DFT results

OOH adsorbed on Rh(111) with an Cl precoverage of 6.0 nm⁻², 1.01 nm² surface supercell | rev-vdW-DF2 (remark: this method missed its lab check on clean surfaces; an adsorbed state may be short-lived) | formation energy (against H2O(g) and H2(g)): 3.48 eV
a C vacancy near the interface of Al2O3 on 4H-SiC(0001), 1.4 Å into the 4H-SiC from interface 1, the Si face, (0001), of 4H-SiC against Al2O3, at a site bonded to 4 Si, Fermi level at the VBM of 4H-SiC, against graphite | HSE06 (remark: one site in one model; the defect moves or rebonds away from this site; not converged with the cell's size; not checked against measurements) | formation energy (charge +4): -0.01 eV | formation energy (charge +3): 0.33 eV
H interstitial near the SiO₂/4H-SiC(1-100) interface, 1.8 Å from interface 2 on the a-SiO₂ side, q = +1: 1 O neighbours, q = -1: 1 O neighbours, EF = E_VBM(4H-SiC), H₂ molecule as reference | HSE06 (remark: one site in one model; involves a charge that breaks a bond of the interface's own; the H stays a proton, with its electrons on the stack's own atoms; not checked against measurements) | formation energy (charge 0): -0.02 eV | formation energy (charge -1): 1.48 eV
interstitial-type H defect near the interface of an orthorhombic Hf₀.₅Zr₀.₅O₂(100) layer on non-crystalline Al₂O₃, 5.4 Å into the amorphous Al2O3 from interface 2, bonded to 1 O at charge +1, bonded to 2 Al at charge -1, Fermi level at the VBM of orthorhombic Hf0.5Zr0.5O2, against H2 molecules | HISS (remark: one site in one model; not checked against measurements) | formation energy (charge +1): -3.60 eV | formation energy (charge 0): 2.67 eV
SiH3 adsorbed on Ni/Si-terminated NiSi(111) precovered with 1.9 (EtCp) per nm², 1.54 nm² cell | optB88-vdW//rev-vdW-DF2 (remark: the same calculation in rev-vdW-DF2 missed its lab check on clean surfaces) | formation energy (against SiH4(g) and H2(g)): -0.92 eV
V_Si near the interface of HfO₂-capped SiO₂ on Si₀.₅Ge₀.₅(001) strained to Si, 7.4 Å into the Si0.5Ge0.5 from interface 1, the upper (001) face of Si0.5Ge0.5 against SiO2, at a site bonded to 4 Si, Fermi level at the VBM of Si0.5Ge0.5, against Si | HISS (remark: one site in one model; the defect moves or rebonds away from this site; its rebonding leaves an atom further out short of a bond; not converged with the cell's size; not checked against measurements) | formation energy (charge +1): 3.32 eV
additional C adatom on Ru(0001) already carrying 3.9 C atoms/nm², 1.02 nm² surface supercell | rev-vdW-DF2 (remark: this method missed its lab check on clean surfaces; the layer rearranges into a higher form than its reference, and a lower one may exist; the search may have missed a lower arrangement of the layer) | formation energy (against CH4(g) and H2(g)): 1.95 eV | change in adsorption energy from the clean surface (positive if weaker): 0.85 eV
Al on In's site near the interface of amorphous Al2O3 on amorphous In3GaZn2O8, 6.6 Å into the amorphous In3GaZn2O8 from interface 1, at a site bonded to 6 O, Fermi level at the VBM of amorphous In3GaZn2O8, against fcc Al and tetragonal In | r²SCAN (remark: one site in one model; not checked against measurements) | formation energy (charge 0): -3.22 eV
CH₃NC(CH₃)N adsorbed on the Al-terminated NiAl(100) surface | optB88-vdW//rev-vdW-DF2 (remark: the same calculation in rev-vdW-DF2 missed its lab check) | formation energy (against CH4(g), NH3(g) and H2(g)): 0.70 eV
interstitial-type O defect near the boundary of non-crystalline HfO₂ on non-crystalline Al₂O₃, 4.4 Å into amorphous HfO₂ from interface 2, bonded to 1 Hf + 2 O at charge +2 and to 3 Hf at charge -2, EF at the VBM of amorphous HfO₂, vs O₂ molecules | HISS (remark: one site in one model; not converged with the cell's size; not checked against measurements) | formation energy (charge -1): 3.27 eV | formation energy (charge -2): 4.35 eV
CN-precovered Ir(111) (6.8 CN per nm²) with adsorbed OH, 1.03 nm² surface supercell | optB88-vdW//rev-vdW-DF2 (remark: the same calculation in rev-vdW-DF2 missed its lab check on clean surfaces; the layer rearranges into a higher form than its reference, and a lower one may exist; the search may have missed a lower arrangement of the layer) | formation energy (against H2O(g) and H2(g)): 0.30 eV | change in adsorption energy from the clean surface (positive if weaker): 0.12 eV
(N₂)_i in a-InZnO (In:Zn = 1:3), at a site beside a void where it rests at charge 0 as an N2 molecule, with N bonded to In at 2.47 Å, and N bonded to Zn at 2.18 Å, Fermi level at the conduction band minimum, against N2 gas | HISS (remark: a learned potential made the glass; not checked against measurements; without dispersion; one site in one model; includes a lasting rearrangement of the glass) | formation energy (charge 0): 1.82 eV
SiH2CH3 adsorbed on Si-terminated IrSi(011) (axes b < a < c) precovered with 5.1 F per nm², 1.57 nm² cell | optB88-vdW//rev-vdW-DF2 (remark: the same calculation in rev-vdW-DF2 missed its lab check on clean surfaces) | formation energy (against CH4(g), SiH4(g) and H2(g)): -1.43 eV | change in adsorption energy from the clean surface (positive if weaker): -0.24 eV
oxygen vacancy (V_O) close to the interface between amorphous La₂O₃ and amorphous SiO₂, d = 6.1 Å into a-La₂O₃ from interface 1, 4 La nearest neighbors, EF − EV(a-La₂O₃) = 0, O₂-molecule chemical potential | r²SCAN (remark: one site in one model; a nearby site is lower; a lower state of another sort isn't counted; a lower structure may be missing; not checked against measurements) | formation energy (charge +2): 0.36 eV
Pt(CH₂CCH₂)/Pt(111) adsorption system | r2SCAN+rVV10//rev-vdW-DF2 (remark: the same calculation in rev-vdW-DF2 missed its lab check) | formation energy (against Pt(s), CH4(g) and H2(g)): 3.32 eV
CH3O adsorbed on Al/Cu-terminated θ-CuAl2(101) | r2SCAN+rVV10//rev-vdW-DF2 (remark: the same calculation in rev-vdW-DF2 missed its lab check) | formation energy (against CH4(g), H2O(g) and H2(g)): -0.11 eV
Ni(NO) adsorbed on the Al-terminated Ni₂Al₃(10-11) surface | r2SCAN+rVV10//rev-vdW-DF2 (remark: the same calculation in rev-vdW-DF2 missed its lab check; a ligand is bound by another atom than usual; some starts fell apart, so it may be short-lived) | formation energy (against Ni(s), NH3(g), H2O(g) and H2(g)): 1.35 eV
CH₂CH adsorbed on the Al/Rh-terminated (110) surface of RhAl precovered with Al at 15.8 nm⁻², 1.01 nm² surface supercell | rev-vdW-DF2 (remark: this method missed its lab check on clean surfaces; the surface itself rearranges) | formation energy (against CH4(g) and H2(g)): 2.16 eV | change in adsorption energy from the clean surface (positive if weaker): 0.14 eV
In on Hf's site near the interface of amorphous HfO2 on amorphous In2O3, 0.4 Å into the amorphous HfO2 from interface 1, at a site bonded to 6 O, Fermi level at the VBM of amorphous In2O3, against tetragonal In and hcp Hf | HSE06 (remark: one site in one model; not converged with the cell's size; a hybrid's energy for a metal is a doubtful reference; not checked against measurements) | formation energy (charge -1): 8.52 eV
atomic H adsorbed on Si-terminated C54-TiSi2(111) precovered with 13.9 H per nm², 1.36 nm² surface supercell | r2SCAN+rVV10//rev-vdW-DF2 (remark: the same calculation in rev-vdW-DF2 missed its lab check on clean surfaces; the surface itself rearranges; may include a further rebuilding of the surface) | formation energy (against H2(g)): -0.23 eV | change in adsorption energy from the clean surface (positive if weaker): 0.08 eV
interstitial-type O defect near the boundary of non-crystalline Hf₀.₅Zr₀.₅O₂ on non-crystalline SiO₂, 4.0 Å into the amorphous Hf0.5Zr0.5O2 from interface 1, bonded to 3 Hf + 1 O at charge +2, bonded to 1 Hf + 1 Si at charge -2, Fermi level at the VBM of amorphous Hf0.5Zr0.5O2, against O2 molecules | HSE06 (remark: one site in one model; includes a wider rearrangement of the stack; the defect moves or rebonds away from this site; not converged with the cell's size; not checked against measurements) | formation energy (charge +2): 0.29 eV | formation energy (charge +1): 1.05 eV
substitutional Si on an Al site near the amorphous Al₂O₃/amorphous InGaZnO₄ interface, 0.9 Å into the amorphous Al2O3 from interface 1, at a site bonded to 4 O, Fermi level at the VBM of amorphous InGaZnO4, against Si and fcc Al | HSE06 (remark: one site in one model; a hybrid's energy for a metal is a doubtful reference; not checked against measurements) | formation energy (charge +1): -1.59 eV
atomic H adsorbed on Al/Co-terminated CoAl(110) precovered with 3.3 PF3 per nm², 0.91 nm² cell | optB88-vdW//rev-vdW-DF2 (remark: the same calculation in rev-vdW-DF2 missed its lab check on clean surfaces) | formation energy (against H2(g)): -0.69 eV | change in adsorption energy from the clean surface (positive if weaker): -0.01 eV
SiH3SiH2SiH2 adsorbed on Si-terminated CoSi2(111) precovered with 2.7 Me-amd per nm², 1.49 nm² cell, Me-amd: N,N'-dimethylacetamidinate | RPBE//rev-vdW-DF2 (remark: the same calculation in rev-vdW-DF2 missed its lab check on clean surfaces; the layer has a lower arrangement that the search missed) | formation energy (against SiH4(g) and H2(g)): 0.48 eV
interstitial O in amorphous In-Ga-Zn oxide (In:Ga:Zn = 1:4:1), at a site where it rests at charge 0 as a peroxide ion, with O bonded to Ga at 2.06 Å, In at 2.26 Å, Zn at 2.29 Å, and O bonded to Ga at 1.97 Å, In at 2.17 Å, Fermi level at the conduction band minimum, against ½O2 | r²SCAN (remark: a learned potential made the glass; not checked against measurements, and a related check on crystals missed; one site in one model) | formation energy (charge -2): -1.03 eV
In on Al's site near the interface of Al2O3 on As-terminated In0.5Ga0.5As(001), 5.1 Å into the amorphous Al2O3 from interface 1, the upper As-terminated (001) face of In0.5Ga0.5As against Al2O3, at a site bonded to 5 O, Fermi level at the VBM of In0.5Ga0.5As, against tetragonal In and fcc Al | r²SCAN (remark: one site in one model; not converged with the cell's size; not checked against measurements) | formation energy (charge 0): 4.11 eV
substitutional N on an O site near the amorphous Al₂O₃/amorphous InGaZn₄O₇ interface, 0.3 Å into the amorphous Al2O3 from interface 1, at a site bonded to 1 Al + 1 Ga + 2 Zn, Fermi level at the VBM of amorphous InGaZn4O7, against N2 molecules and O2 molecules | HISS (remark: one site in one model; includes a wider rearrangement of the stack; not converged with the cell's size; not checked against measurements) | formation energy (charge +4): -1.62 eV | formation energy (charge +3): 0.35 eV | formation energy (charge +2): 1.49 eV
SiCl₂N(CH₃)₂ adsorbed on the Si-terminated HfSi(210) surface (b < c < a) | r2SCAN+rVV10//rev-vdW-DF2 (remark: the same calculation in rev-vdW-DF2 missed its lab check; some starts fell apart, so it may be short-lived) | formation energy (against CH4(g), NH3(g), SiH4(g), HCl(g) and H2(g)): -2.05 eV
SiH₃SiH₂ adsorbed on the Si-terminated (112) surface of tetragonal WSi₂ precovered with Si at 14.5 nm⁻², 1.24 nm² surface supercell | RPBE//rev-vdW-DF2 (remark: the same calculation in rev-vdW-DF2 missed its lab check on clean surfaces; an adsorbed state may be short-lived; the search may have missed a lower arrangement of the layer) | formation energy (against SiH4(g) and H2(g)): -0.29 eV | change in adsorption energy from the clean surface (positive if weaker): 0.12 eV
ScBr2 adsorbed on Sc/Si-terminated ScSi(010) (axes c < a < b) | r2SCAN+rVV10//rev-vdW-DF2 (remark: the same calculation in rev-vdW-DF2 missed its lab check) | formation energy (against Sc(s), HBr(g) and H2(g)): -5.64 eV
an O vacancy near the interface of orthorhombic HfO2(100) on amorphous SiO2, 4.4 Å into the amorphous SiO2 from interface 1, at a site bonded to 2 Si, Fermi level at the VBM of orthorhombic HfO2, against O2 molecules | r²SCAN (remark: one site in one model; not checked against measurements) | formation energy (charge +1): 2.65 eV | formation energy (charge 0): 6.10 eV
interstitial O in a-InGaZnO₄ cooled at a rate of 270 K ps⁻¹, at a site where it rests at charge 0 as a peroxide ion, with O bonded to Zn at 2.00 Å, In at 2.09 Å, and O bonded to In at 2.12 Å, Zn at 2.27 Å, Zn at 2.32 Å, Fermi level at the conduction band minimum, against ½O2 | DD-PBE0 (remark: a learned potential made the glass; not checked against measurements, and a related check on crystals missed; one site in one model; includes a lasting rearrangement of the glass) | formation energy (charge -2): -2.62 eV